Crystal; Space group; Theory; Result
CaTaSbO6; P-31c; r2SCAN; "electron density-of-states effective mass 1.6 m_0; NC (300 K) 4.9e+19 cm^-3; energy offset of the second conduction band from the first 0.00 eV; valence-band hole effective mass 6.9 m_0; m*_DOS,h 18 m_0; effective density of states in the valence band at 300 K 1.9e+21 cm^-3"
Cs2BaP2O6; R-3m, rhombohedral; r2SCAN; "electron density-of-states effective mass 0.57 m_0; NC (300 K) 1.1e+19 cm^-3; energy offset of the second conduction band from the first 0.52 eV; valence-band hole effective mass 2.1 m_0; m*_DOS,h 3.3 m_0; effective density of states in the valence band at 300 K 1.5e+20 cm^-3"
C14H12ClNO3S; P-1, triclinic; r²SCAN+rVV10; "electron density-of-states effective mass 6.1 m_0; NC (300 K) 3.7e+20 cm^-3; energy offset of the second conduction band from the first 0.03 eV; valence-band hole effective mass 13 m_0; m*_DOS,h 11 m_0; effective density of states in the valence band at 300 K 8.7e+20 cm^-3"
C18H14BrN; P1, triclinic; r²SCAN+rVV10; "electron density-of-states effective mass 9.7 m_0; NC (300 K) 7.6e+20 cm^-3; energy offset of the second conduction band from the first 0.01 eV; valence-band hole effective mass 8.7 m_0; m*_DOS,h 8.9 m_0; effective density of states in the valence band at 300 K 6.6e+20 cm^-3"
RbLiPdCl6; P312; r²SCAN+rVV10; "electron density-of-states effective mass 14 m_0; NC (300 K) 1.4e+21 cm^-3; energy offset of the second conduction band from the first 0.01 eV; valence-band hole effective mass 7.9 m_0; m*_DOS,h 11 m_0; effective density of states in the valence band at 300 K 8.9e+20 cm^-3"
spinel CuFeRh4S8; -; r2SCAN; "electron density-of-states effective mass 15 m_0; NC (300 K) 1.5e+21 cm^-3; ΔE to next CB (same spin) 0.00 eV; valence-band hole effective mass 4.9 m_0; m*_DOS,h 8.6 m_0; effective density of states in the valence band at 300 K 6.4e+20 cm^-3"
NpBr4Cl2; P-1; r²SCAN+rVV10; "electron density-of-states effective mass 13 m_0; NC (300 K) 1.2e+21 cm^-3; ΔE to next CB (same spin) 0.01 eV; valence-band hole effective mass 4.0 m_0; m*_DOS,h 5.3 m_0; effective density of states in the valence band at 300 K 3.1e+20 cm^-3"
AcNpO4; C2/c, monoclinic; r2SCAN; "electron density-of-states effective mass 14 m_0; NC (300 K) 1.3e+21 cm^-3; ΔE to next CB (same spin) 0.00 eV; absolute energy difference between the majority- and minority-spin conduction band edges 0.44 eV; valence-band hole effective mass 5.3 m_0; m*_DOS,h 5.8 m_0"
SrCu2SnSe4; I222, orthorhombic; r²SCAN+rVV10; "electron density-of-states effective mass 0.44 m_0; NC (300 K) 7.4e+18 cm^-3; energy offset of the second conduction band from the first 1.44 eV; valence-band hole effective mass 0.47 m_0; m*_DOS,h 0.50 m_0; effective density of states in the valence band at 300 K 8.8e+18 cm^-3"
Rb3AgTe2; R-3c; r²SCAN+rVV10; "electron density-of-states effective mass 0.35 m_0; NC (300 K) 5.1e+18 cm^-3; energy offset of the second conduction band from the first 0.88 eV; valence-band hole effective mass 8.5 m_0; m*_DOS,h 13 m_0; effective density of states in the valence band at 300 K 1.1e+21 cm^-3"
BiAlV2O8; P-3m1, trigonal; r2SCAN; "electron density-of-states effective mass 5.3 m_0; NC (300 K) 3.1e+20 cm^-3; energy offset of the second conduction band from the first 0.00 eV; valence-band hole effective mass 1.6 m_0; m*_DOS,h 3.9 m_0; effective density of states in the valence band at 300 K 2e+20 cm^-3"
NiVSbO6; P-31c, trigonal; r²SCAN+U; "electron density-of-states effective mass 5.2 m_0; NC (300 K) 3e+20 cm^-3; ΔE to next CB (same spin) 0.00 eV; valence-band hole effective mass 5.2 m_0; m*_DOS,h 6.2 m_0; effective density of states in the valence band at 300 K 3.8e+20 cm^-3"